Simulation summary

RhTaGe (F$\bar{4}$3m) by r2SCAN → magnetic moment 0.00 μB per atom
BiAg$_{3}$S$_{3}$ (R3c) by r2SCAN+D4 → formation energy -0.22 eV per atom
Ca$_{2}$PF (Pmmn) by r2SCAN (remark: or more) → hole mass in the heaviest direction 50 mₑ
TaHfBiS$_{6}$ (R3) by HSE06 → computed band gap 2.04 eV